Calculated properties

According to DFT-LDA, ordered In0.25Ga0.75As0.5Sb0.5 [No. 160] has an energy of formation of -0.2 eV per atom.
According to DFT-LDA, CsH [R3m] has a theoretical band gap of 2.0 eV. In the lab, CsH (Fm-3m) shows a band gap of 4.4 eV (at zero pressure).
According to HSE06 hybrid DFT, In7P5Sb2 [No. 160] has a theoretical band gap of 0.0 eV.
According to DFT (PBEsol), Ti2CuAl3 [No. 156] has a density of states within about 0.2 eV of the Fermi level of 0.691 states/eV per atom, a shear modulus (Hill average) of 41.27 GPa, a Young's modulus (Hill average) of 109.6 GPa, an elastic constant C11 of 153.7 GPa, an elastic constant C12 of 79.41 GPa and an elastic constant C13 of 62.52 GPa.
At the HSE06+D3 level, MgOCl [No. 12] shows a density of 2.682 g/cm³, a mean distance to the nearest neighbour of 2.015 Å, a lattice constant a of 5.702 Å, a lattice constant b of 3.841 Å, a lattice constant c of 8.662 Å and a β of the conventional cell of 98.48 °.
According to PET-MAD-S 1.6 (machine-learned potential), alpha-beryllium oxide (biaxial ε_∥ = +1%, (10-10) plane) has an energy relative to the unstrained cell of 2.240 meV/atom and a mean in-plane stress, positive in tension of 5.010 GPa.
According to HSE06 hybrid DFT, Zr3PtPd2Al3 [No. 189] has a density of states within about 0.2 eV of the Fermi level of 0.493 states/eV per atom.
According to SCAN, TiNiAgAl [No. 216] (external pressure of 8 GPa) has a volume of 14 Å³ per atom.
According to DFT (PBEsol), ScTiCu2 [No. 51] has a volume of 15 Å³ per atom.
At the DFT (PBEsol) level, BeHgMg2Se4 [No. 160] shows a bulk modulus of 52 GPa.
At the HISS level, ZnLaYAl [No. 216] shows an elastic constant C44 of 59.03 GPa, a Poisson's ratio (Hill average) of 0.211, a longitudinal speed of sound in a polycrystal of 4.670 km/s, a transverse speed of sound in a polycrystal of 2.826 km/s and an elastic Debye temperature of 315.9 K.
According to HSE06 hybrid DFT, rhombohedral lanthanum aluminate [No. 167] has a theoretical smallest direct gap of 5.401 eV. Measurements on it find a band gap of 5.6 eV (perovskite).
According to DFT (PBEsol), Sn2SSeTe2 [C2] has a mean electron mass of 0.11 electron masses.
According to r2SCAN+SOC, BaPdAlGa [No. 160] has a density of states within about 0.2 eV of the Fermi level of 0.723 states/eV per atom and a mean Fermi velocity of 3.854 10⁵ m/s.
At the r2SCAN meta-GGA level, SrLiBi [No. 109] shows a theoretical smallest direct gap of 0.942 eV.
At the r2SCAN meta-GGA level, Ga2AsN [No. 115] shows a theoretical band gap of 0.0 eV.